compound & symmetry & case & method & theoretical smallest direct gap [eV] & hole mass (harmonic mean over directions) [m_e] & energy relative to the unstrained cell [meV/atom] & mean in-plane stress, positive in tension [GPa] \\
\hline
Ga$_{2}$Se$_{2}$Te & No. 109 & (100) in-plane biaxial strain of +1% & HSE & 2.581 & 0.519 & 0.761 & 0.538 \\